Calculations on AlAuBaGe2 in I4mm, #107 with r2SCAN yield an electric field gradient Vzz at Ba of 3.96 ×10²¹ V/m², an electric field gradient asymmetry η at the barium nucleus of 0.00, a Ba quadrupolar coupling constant CQ (absolute value) of 22.6 MHz, a highest-frequency Ba NQR line of 11.3 MHz, an electric field gradient Vzz at Al of -1.37 ×10²¹ V/m² and an electric field gradient asymmetry η at the aluminum nucleus of 0.00.